First-principles data

According to r²SCAN, the Ge vacancy at the Lomer edge dislocation in Ge in Fd-3m (Burgers vector 1/2⟨110⟩, line along ⟨110⟩, glide plane (001), core structure: 5/7 ring, one defect per 16.1 Å of line) (remark: this method missed its lab check in Si; the clean dislocation would itself be charged; the crystal between the cell's cores is strongly sheared) has a binding energy to the dislocation (positive if they attract, charge 0) of 1.33 eV.

According to r²SCAN, Si-site Sn at a full 60° dislocation in Si in Fd-3m (Burgers vector 1/2⟨110⟩, line along ⟨110⟩, glide plane (111), core structure: glide set, with a 5/7 ring and its core atoms paired along the line, one defect per 15.4 Å of line) (remark: this method missed its lab check) has a binding energy to the dislocation (positive if they attract, Fermi level 0.21 eV above the valence band) of 0.81 eV and a binding energy to the dislocation (positive if they attract, Fermi level 0.34 eV above the valence band) of 0.81 eV.

According to r²SCAN, Ga-site Cu at the 30° As-core Shockley partial in GaAs in F-43m (Burgers vector 1/6⟨112⟩, line along ⟨110⟩, glide plane (111), core structure: glide set, with its core atoms paired along the line, one defect per 16.0 Å of line) (remark: this method missed its lab check in Si; includes the potential of a charged line, which depends on the cell) has a binding energy to the dislocation (positive if they attract, Fermi level 0.1 eV above the valence band) of 0.84 eV and a binding energy to the dislocation (positive if they attract, Fermi level 0.65 eV above the valence band) of 0.63 eV.

At the dielectric-dependent r²SCAN hybrid on r²SCAN geometries level, a vacant C site at the C-core Lomer edge dislocation in SiC in F-43m (Burgers vector 1/2⟨110⟩, line along ⟨110⟩, glide plane (001), core structure: 5/7 ring, one defect per 12.3 Å of line) (remark: the same calculation in r2SCAN missed its lab check in Si; the crystal between the cell's cores is strongly sheared) shows a binding energy to the dislocation (positive if they attract, charge +2) of 1.41 eV.